Relaxed structures from a DFT study of Ru at the Σ17 (410)[001] symmetric tilt grain boundary in fcc Cu

They can include metastable forms and reference structures, such as a clean host or a free molecule. Learned potentials proposed many of the starting structures, and made any amorphous part.

A bicrystal and its third vector (Cu161Ru, net moment 1.6 μB), relaxed in r2SCAN:
162
Lattice="5.3635 -7.3714 0 5.3635 7.3714 0 0 -0.0001 23.9652" pbc="T T T"
Cu 3.579 -4.216 -0.001
Cu 7.158 -4.216 -0.001
Cu 1.792 -2.364 -0.001
Cu 5.368 -2.366 -0.001
Cu 8.944 -2.364 -0.001
Cu 3.581 -0.561 -0.001
Cu 7.155 -0.561 -0.001
Cu 5.368 3.159 -0.001
Cu 5.368 6.813 -0.001
Cu 5.368 -5.79 1.153
Cu 3.585 1.579 1.154
Cu 7.152 1.579 1.154
Cu 1.794 -0.204 1.532
Cu 5.368 -0.208 1.535
Cu 8.943 -0.204 1.532
Cu 3.58 -2.045 1.853
Cu 7.156 -2.045 1.853
Cu 5.368 5.329 1.853
Cu 5.368 -3.658 2.197
Cu 3.582 3.713 2.197
Cu 7.154 3.713 2.197
Cu 1.793 2.008 2.738
Cu 5.368 2.008 2.745
Cu 8.943 2.008 2.738
Cu 5.368 -7.177 3.208
Cu 3.581 0.192 3.21
Cu 7.155 0.192 3.21
Cu 5.368 -1.552 3.623
Cu 1.793 -1.549 3.618
Cu 8.944 -1.549 3.618
Cu 3.58 -3.251 4.03
Cu 7.157 -3.251 4.03
Cu 5.368 4.123 4.033
Cu 5.368 -4.965 4.443
Cu 3.579 2.405 4.446
Cu 7.157 2.405 4.446
Cu 1.793 0.653 4.902
Cu 5.368 0.65 4.905
Cu 8.944 0.653 4.902
Cu 3.581 -1.1 5.363
Cu 7.156 -1.1 5.363
Cu 5.368 6.276 5.362
Cu 5.368 -2.827 5.792
Cu 3.579 4.547 5.788
Cu 7.158 4.547 5.788
Cu 3.582 -4.544 6.197
Cu 7.155 -4.544 6.197
Cu 5.368 2.825 6.194
Cu 5.368 -6.269 6.621
Cu 3.579 1.099 6.618
Cu 7.157 1.099 6.618
Cu 5.368 -0.656 7.084
Cu 1.792 -0.649 7.075
Cu 8.945 -0.649 7.075
Cu 3.584 -2.405 7.544
Cu 7.152 -2.405 7.544
Cu 5.368 4.968 7.532
Cu 5.368 -4.119 7.961
Cu 3.579 3.251 7.952
Cu 7.158 3.251 7.952
Cu 5.368 1.546 8.359
Cu 1.79 1.556 8.362
Cu 8.946 1.556 8.362
Cu 3.579 -0.192 8.767
Cu 7.158 -0.192 8.767
Cu 5.368 7.186 8.772
Cu 1.787 -2.004 9.233
Cu 8.95 -2.004 9.232
Cu 5.369 -2.018 9.272
Cu 3.572 -3.71 9.805
Cu 7.165 -3.71 9.805
Cu 5.368 3.658 9.78
Cu 5.368 -5.312 10.145
Cu 3.587 2.037 10.121
Cu 7.15 2.037 10.121
Cu 1.789 0.207 10.443
Cu 8.947 0.208 10.443
Cu 5.368 0.202 10.45
Cu 3.557 -1.56 10.824
Cu 7.181 -1.56 10.824
Cu 5.368 5.788 10.826
Cu 5.368 -6.822 11.982
Ru 5.368 -3.124 11.982
Cu 3.582 0.565 11.982
Cu 7.154 0.565 11.982
Cu 1.813 2.336 11.982
Cu 8.923 2.335 11.982
Cu 5.368 2.369 11.982
Cu 3.581 4.207 11.984
Cu 7.156 4.207 11.979
Cu 3.556 -1.56 13.139
Cu 7.18 -1.56 13.139
Cu 5.369 5.787 13.137
Cu 1.789 0.207 13.521
Cu 5.368 0.202 13.513
Cu 8.948 0.207 13.521
Cu 5.368 -5.312 13.819
Cu 3.587 2.037 13.842
Cu 7.15 2.037 13.842
Cu 3.572 -3.71 14.159
Cu 7.165 -3.71 14.159
Cu 5.369 3.658 14.184
Cu 1.787 -2.004 14.731
Cu 5.368 -2.018 14.691
Cu 8.95 -2.004 14.731
Cu 3.579 -0.192 15.197
Cu 7.158 -0.192 15.197
Cu 5.368 7.186 15.192
Cu 5.368 1.546 15.604
Cu 1.79 1.556 15.602
Cu 8.946 1.556 15.602
Cu 5.368 -4.119 16.003
Cu 3.579 3.251 16.011
Cu 7.158 3.251 16.011
Cu 3.585 -2.405 16.419
Cu 7.152 -2.405 16.419
Cu 5.368 4.968 16.431
Cu 5.368 -0.656 16.879
Cu 1.792 -0.649 16.889
Cu 8.945 -0.65 16.889
Cu 5.368 -6.269 17.343
Cu 3.579 1.098 17.346
Cu 7.157 1.098 17.346
Cu 3.582 -4.544 17.767
Cu 7.155 -4.544 17.767
Cu 5.368 2.825 17.769
Cu 5.368 -2.827 18.172
Cu 3.579 4.547 18.176
Cu 7.158 4.547 18.176
Cu 3.581 -1.1 18.601
Cu 7.156 -1.1 18.6
Cu 5.368 6.276 18.602
Cu 1.793 0.653 19.061
Cu 5.368 0.65 19.058
Cu 8.944 0.653 19.061
Cu 5.368 -4.965 19.521
Cu 3.579 2.405 19.518
Cu 7.158 2.405 19.518
Cu 3.58 -3.251 19.933
Cu 7.157 -3.251 19.933
Cu 5.368 4.123 19.93
Cu 5.368 -1.552 20.34
Cu 1.793 -1.549 20.345
Cu 8.944 -1.549 20.345
Cu 5.368 -7.177 20.756
Cu 3.581 0.192 20.753
Cu 7.155 0.192 20.753
Cu 1.793 2.008 21.225
Cu 5.368 2.008 21.218
Cu 8.943 2.008 21.226
Cu 5.368 -3.658 21.767
Cu 3.582 3.713 21.767
Cu 7.154 3.713 21.767
Cu 3.58 -2.045 22.11
Cu 7.156 -2.045 22.11
Cu 5.368 5.329 22.11
Cu 1.794 -0.204 22.431
Cu 5.368 -0.208 22.428
Cu 8.943 -0.204 22.431
Cu 5.368 -5.791 22.811
Cu 3.585 1.579 22.81
Cu 7.152 1.579 22.81

A bicrystal and its third vector (Cu53Ru, net moment 1.5 μB), relaxed in r2SCAN:
54
Lattice="3.5757 0 0 -1.7878 7.3714 -0.0001 -0.0001 -0.0002 23.9442" pbc="T T T"
Cu 1.791 3.152 0.002
Cu 0.003 5.005 0
Cu 1.791 6.812 0
Cu 0.003 1.581 1.154
Cu 0.003 7.168 1.533
Cu 1.791 5.327 1.852
Cu 0.003 3.714 2.196
Cu 1.791 2.01 2.74
Cu 0.003 0.195 3.209
Cu 0.003 5.823 3.618
Cu 1.791 4.124 4.032
Cu 0.003 2.409 4.442
Cu 1.791 0.654 4.902
Cu 1.791 6.275 5.36
Cu 0.003 4.547 5.787
Cu 1.791 2.829 6.194
Cu 0.003 1.1 6.614
Cu 0.003 6.714 7.076
Cu 1.791 4.964 7.541
Cu 0.003 3.251 7.952
Cu 1.791 1.554 8.352
Cu 1.79 7.185 8.757
Cu 0.002 5.355 9.253
Cu 1.79 3.662 9.806
Cu 0.003 2.045 10.12
Cu 1.791 0.205 10.434
Cu 1.79 5.826 10.813
Cu 0.003 0.564 11.972
Cu 1.79 2.323 11.972
Ru 0.002 4.228 11.971
Cu 1.79 5.825 13.131
Cu 1.791 0.205 13.51
Cu 0.003 2.046 13.824
Cu 1.79 3.662 14.138
Cu 0.003 5.355 14.691
Cu 1.791 7.185 15.187
Cu 1.791 1.554 15.592
Cu 0.003 3.251 15.992
Cu 1.791 4.964 16.403
Cu 0.003 6.714 16.868
Cu 0.003 1.1 17.33
Cu 1.791 2.829 17.749
Cu 0.003 4.548 18.156
Cu 1.791 6.275 18.584
Cu 1.791 0.654 19.042
Cu 0.003 2.409 19.502
Cu 1.791 4.125 19.912
Cu 0.003 5.824 20.325
Cu 0.003 0.196 20.736
Cu 1.791 2.011 21.204
Cu 0.003 3.715 21.747
Cu 1.791 5.328 22.091
Cu 0.003 7.168 22.411
Cu 0.003 1.582 22.791
